Bi4(P2Se6)3 [P-1, triclinic], Se-site As, 2i site at (0.39, 0.83, 0.93)
functional: HSE
ε(+/0) − E_v: 0.65 eV
E_c − ε(+/0): 1.39 eV
ε(0/-) − E_v: 0.67 eV
E_c − ε(0/-): 1.37 eV

UTe2I2 [C2/m, monoclinic]
functional: r2SCAN+rVV10
E_exfol: 14.6 meV/Å²
E_exfoliation: 79 meV atom⁻¹
single-layer ionization energy (IE): 5.63 eV

Ru2HfSi [Fm-3m, cubic], neutral Ru vacancy, ruthenium-rich environment
functional: r²SCAN
formation energy of the unrelaxed defect: 1.73 eV
variation of the total magnetic moment: 0.0 Bohr magnetons

Na3InCl6 [P-31c], (0001) surface, ending in Na over 3 Cl
functional: r2SCAN+rVV10
outward relaxation of surface Na atoms relative to the slab center: -1.88 Å